compound & symmetry & case & theory & remark & result \\
\hline
Pt2AuCu5 & I4/mmm & neutral Cu vacancy (next to 2 Au, 6 Cu and 4 Pt), 32-atom cell, from the pure elements & PET-OMat-S (machine-learned potential) & - & E$_{form}$ 1.14 eV \\
Na$_2$NiVF$_7$ & No. 74 & neutral Vac$_{V}$, 44 atoms per supercell & hybrid DFT (HSE06) & not the ground state & mean radial displacement of the defect's first coordination shell (positive outward) 0.598 angstrom; largest displacement magnitude among host-lattice atoms 1.068 angstrom \\